CsHgGa2I8 (P-3)
functional: r2SCAN+rVV10 shifted to the HSE06 gap
calculated offset of the absorption onset above the band gap: 0.19 eV
optical absorption edge at 10 μm⁻¹ (direct transitions only): 0.73 eV
589 nm absorption coefficient due to k-conserving transitions: 2.6 per μm

silver antimony disulfide (P21/m)
functional: r2SCAN+rVV10 shifted to the HSE06 gap
calculated offset of the absorption onset above the band gap: 0.37 eV
optical absorption edge at 10 μm⁻¹ (direct transitions only): 2.26 eV
589 nm absorption coefficient due to k-conserving transitions: 6.9 per μm
ideal solar cell efficiency for a 0.5 μm thick absorber with direct absorption only: 20.7 %

Cs2AgVS4 (Fddd)
functional: r2SCAN+rVV10 shifted to the HSE06 gap
calculated offset of the absorption onset above the band gap: 0.20 eV
optical absorption edge at 10 μm⁻¹ (direct transitions only): 2.77 eV
589 nm absorption coefficient due to k-conserving transitions: 0.00 per μm
ideal solar cell efficiency for a 0.5 μm thick absorber with direct absorption only: 9.5 %

KNa2Ni2O4 (P21/c)
functional: r2SCAN+U shifted to the HSE06 gap
calculated offset of the absorption onset above the band gap: 0.02 eV
optical absorption edge at 10 μm⁻¹ (direct transitions only): 2.29 eV
589 nm absorption coefficient due to k-conserving transitions: 0.00 per μm
ideal solar cell efficiency for a 0.5 μm thick absorber with direct absorption only: 16.2 %

Fe7O8 (P-1)
functional: r2SCAN+U shifted to the HSE06 gap
calculated offset of the absorption onset above the band gap: 0.11 eV
optical absorption edge at 10 μm⁻¹ (direct transitions only): 1.83 eV
589 nm absorption coefficient due to k-conserving transitions: 3.9 per μm
ideal solar cell efficiency for a 0.5 μm thick absorber with direct absorption only: 28.8 %

Sc2PoS2 (Immm)
functional: r2SCAN+rVV10 shifted to the HSE06 gap
calculated offset of the absorption onset above the band gap: 0.65 eV
optical absorption edge at 10 μm⁻¹ (direct transitions only): 1.92 eV
589 nm absorption coefficient due to k-conserving transitions: 14 per μm
ideal solar cell efficiency for a 0.5 μm thick absorber with direct absorption only: 15.7 %

tribarium diphosphide (P-3m1)
functional: r2SCAN+rVV10 shifted to the HSE06 gap
calculated offset of the absorption onset above the band gap: 0.27 eV
optical absorption edge at 10 μm⁻¹ (direct transitions only): 1.89 eV
589 nm absorption coefficient due to k-conserving transitions: 14 per μm
ideal solar cell efficiency for a 0.5 μm thick absorber with direct absorption only: 21.0 %

C14H16O2Pd (C2221)
functional: r2SCAN+rVV10 shifted to the HSE06 gap
calculated offset of the absorption onset above the band gap: 0.02 eV
optical absorption edge at 10 μm⁻¹ (direct transitions only): 3.01 eV
589 nm absorption coefficient due to k-conserving transitions: 0.00 per μm
ideal solar cell efficiency for a 0.5 μm thick absorber with direct absorption only: 4.4 %

BaAgNbSe4 (P21/m)
functional: r2SCAN+rVV10 shifted to the HSE06 gap
calculated offset of the absorption onset above the band gap: 0.09 eV
optical absorption edge at 10 μm⁻¹ (direct transitions only): 2.46 eV
589 nm absorption coefficient due to k-conserving transitions: 0.00 per μm
ideal solar cell efficiency for a 0.5 μm thick absorber with direct absorption only: 17.1 %

KTlGeS3 (C2/m)
functional: r2SCAN+rVV10 shifted to the HSE06 gap
calculated offset of the absorption onset above the band gap: 0.55 eV
optical absorption edge at 10 μm⁻¹ (direct transitions only): 3.24 eV
589 nm absorption coefficient due to k-conserving transitions: 0.00 per μm
ideal solar cell efficiency for a 0.5 μm thick absorber with direct absorption only: 4.0 %

YZn3As3 (P63/mmc)
functional: r2SCAN shifted to the HSE06 gap
calculated offset of the absorption onset above the band gap: 1.06 eV
optical absorption edge at 10 μm⁻¹ (direct transitions only): 2.21 eV
589 nm absorption coefficient due to k-conserving transitions: 6.8 per μm
ideal solar cell efficiency for a 0.5 μm thick absorber with direct absorption only: 8.0 %

InGaS2 (I4/mcm)
functional: r2SCAN shifted to the HSE06 gap
calculated offset of the absorption onset above the band gap: 1.05 eV
optical absorption edge at 10 μm⁻¹ (direct transitions only): 1.60 eV
589 nm absorption coefficient due to k-conserving transitions: 16 per μm
ideal solar cell efficiency for a 0.5 μm thick absorber with direct absorption only: 5.2 %